formula & symmetry & system & theory & remark & result & measured \\
\hline
CsRbTlAlS4 & C2 & - & HSE & - & calculated E$_{gap}$ 3.04 eV & - \\
stannous sulfide & Cc, No. 9 & non-spin-polarized & r²SCAN+rVV10 & - & ρ$_{calc}$ 4.88 g cm⁻³; cohesive energy per atom 3.76 eV atom⁻¹ & SnS (Pnma): density = 5.08 g/cm³ (288 to 298 K), cohesive energy = 682 kJ/mol (heats of formation) \\
Bi$_{12}$In$_{19}$IrO$_{48}$ (bismuth indium iridium oxide) & R$\bar{3}$, No. 148 & - & HSEsol & - & calculated E$_{gap}$ 2.56 eV & - \\
CdBe3Te4 & P-43m & (310) surface & r²SCAN & perhaps lowered by a distortion & surface energy 0.52 J/m^2 & - \\
Cs$_{2}$PdS (cesium palladium sulfide) & P6$_{3}$/mmc, No. 194 & - & r²SCAN & - & atomic volume 35.4 Å³ per atom & - \\
copper(I) tetrathiophosphate & I$\bar{4}$2m, No. 121 & - & a fit to the RPA's screening (on r²SCAN's bands) & - & inverse screening length 1.32 Å⁻¹ & - \\
Ba$_{2}$P (barium phosphide) & P6$_{3}$/mmc, No. 194 & - & r²SCAN+rVV10 & - & ρ$_{calc}$ 3.49 g cm⁻³; energy relative to the most stable decomposition products 143 meV/atom; cohesive energy per atom 3.58 eV atom⁻¹; density of states at the Fermi energy 0.40 per eV per atom & - \\
Sc$_{6}$(CN$_{2}$)$_{3}$N$_{4}$ & C2/m, No. 12 & - & r²SCAN & - & atomic volume 12.7 Å³ per atom & - \\
Ag$_{31}$SbO$_{16}$N$_{16}$S$_{8}$ & P1, No. 1 & - & r²SCAN, without spin-orbit coupling, at 300 K & - & conduction-band density of states effective mass 0.97 mₑ; DOS effective mass m$_{d}$* for holes 3.78 mₑ & - \\
Ti$_{2}$Bi intermetallic & I4/mmm, No. 139 & - & r²SCAN+rVV10 & - & shear modulus G 26 GPa; tensile modulus 70 GPa & - \\
RbPd$_{2}$Sb$_{2}$ (rubidium palladium antimonide) & C2/m, No. 12 & - & r²SCAN+rVV10 & - & ρ$_{calc}$ 6.49 g cm⁻³; energy relative to the most stable decomposition products 0 meV/atom; cohesive energy per atom 3.55 eV atom⁻¹; density of states at the Fermi energy 0.29 per eV per atom & - \\
cadmium(II) telluride & - & - & r²SCAN & - & bulk modulus K 40 GPa & bulk modulus = 42 GPa (zincblende) \\
MgNb$_{35}$N$_{18}$ (magnesium niobium nitride) & Cm, No. 8 & (11$\bar{1}$) facet & r²SCAN & - & surface energy 2.69 J/m^2 & - \\
Zr24Sn7RuO64 & Cm & - & r²SCAN & - & formation energy from the elements -3.19 eV atom⁻¹ & - \\
Na2PtCuSn2 & Cccm & - & r²SCAN & - & bulk modulus K 55 GPa & - \\
chalcopyrite magnesium silicon nitride & - & (110) facet & r²SCAN & - & ionisation energy 5.48 eV & - \\
V15CuC16 & Im-3m & no spin & r²SCAN & - & ρ$_{calc}$ 5.92 g cm⁻³; cohesive energy per atom 6.49 eV atom⁻¹; density of states at the Fermi energy 0.666 per eV per atom & - \\
CoNi$_{4}$Cu$_{11}$ intermetallic & R$\bar{3}$m, No. 166 & - & r²SCAN & - & calculated E$_{gap}$ 0.00 eV & - \\
HgGa$_{2}$Se$_{2}$S$_{2}$ & P$\bar{4}$m2, No. 115 & (001) facet & r²SCAN+rVV10 & - & depth of the valence band maximum below the vacuum level in semilocal DFT 6.60 eV; χ (semilocal DFT) 6.02 eV & - \\
Fe$_{5}$Co$_{6}$Al intermetallic & Immm, No. 71 & - & r²SCAN & - & formation energy from the elements -0.28 eV atom⁻¹ & - \\
Y3ScO6 & R3 & - & r²SCAN & - & net magnetic moment μ 0.00 μ_B/atom & - \\
Ni$_{2}$Zn$_{14}$Si$_{17}$P$_{31}$ & P2, No. 3 & - & r²SCAN & the magnetic order is undecided & maximum local magnetic moment 0.35 μB; saturation magnetisation μ_0M_s 0.00 T; lowest energy among non-FM spin configurations, referenced to FM -1 meV per magnetic atom & - \\
Ni$_{11}$Ge$_{3}$S$_{2}$ & I4/mmm, No. 139 & - & r²SCAN+rVV10 & - & atomic volume 12.2 Å³ per atom & - \\
ScRhO$_{3}$ (scandium rhodium oxide) & P2$_{1}$/c, No. 14 & substitutional Mg impurity at the Sc site & derived from HSE06, and from the study of a defect (r²SCAN, against HSE06's band edges, with one trapped carrier's self-interaction removed) & - & energy separation between the dopant's acceptor level and the closer band edge 0.40 eV & - \\